the gas-phase reaction Sr(C5Me5)2 + HF → Sr(C5Me5)F + C5Me5H / transition-state theory on ωB97M(2)//PBE0-D3(BJ) (remark: not checked against measurements; the saddle lies below the separated products; the reactants first form a complex; the barrier from the reactants' complex may be much higher) / base-10 logarithm of the per-molecule reaction rate in s⁻¹ at 300 °C and p(co-reactant) = 100 Pa 6.7
gas-phase reaction Y(OMe)3 + NH3 → Y(NH2)(OMe)2 + MeOH / transition-state theory on PBE0-D3(BJ)//ωB97M-V (remark: not checked against measurements; the saddle lies below the separated products; the reactants first form a complex; the barrier from the reactants' complex may be much higher) / base-10 logarithm of the per-molecule reaction rate in s⁻¹ at 200 °C and p(co-reactant) = 100 Pa -0.9 / base-10 logarithm of the per-molecule reaction rate in s⁻¹ at 300 °C and p(co-reactant) = 100 Pa 0.6 / base-10 logarithm of the per-molecule reaction rate in s⁻¹ at 400 °C and p(co-reactant) = 100 Pa 1.7
gas-phase reaction Ru(Me-amd)3 + H2O → Ru(OH)(Me-amd)2 + HMe-amd, Me-amd: N,N'-dimethylacetamidinato / transition-state theory on PBE0-D3(BJ) (remark: not checked against measurements; the saddle lies below the separated products; the barrier from the reactants' complex may be much higher) / base-10 logarithm of the per-molecule reaction rate in s⁻¹ at 200 °C and p(co-reactant) = 100 Pa -1.1 / base-10 logarithm of the per-molecule reaction rate in s⁻¹ at 300 °C and p(co-reactant) = 100 Pa 0.4 / base-10 logarithm of the per-molecule reaction rate in s⁻¹ at 400 °C and p(co-reactant) = 100 Pa 0.8
the gas-phase reaction Al(iPr-amd)3 + H2O → Al(OH)(iPr-amd)2 + HiPr-amd, iPr-amd: N,N'-diisopropylacetamidinato / transition-state theory on PBE0-D3(BJ) (remark: not checked against measurements; the barrier from the reactants' complex may be much higher) / base-10 logarithm of the per-molecule reaction rate in s⁻¹ at 300 °C and p(co-reactant) = 100 Pa -2.2 / base-10 logarithm of the per-molecule reaction rate in s⁻¹ at 400 °C and p(co-reactant) = 100 Pa -1.6
gas-phase reaction MoCl6 + NH3 → MoCl5(NH2) + HCl / transition-state theory on ωB97M(2)//PBE0-D3(BJ) (remark: not checked against measurements; the barrier from the reactants' complex may be much higher) / base-10 logarithm of the per-molecule reaction rate in s⁻¹ at 300 °C and p(co-reactant) = 100 Pa -2.1 / base-10 logarithm of the per-molecule reaction rate in s⁻¹ at 400 °C and p(co-reactant) = 100 Pa -1.3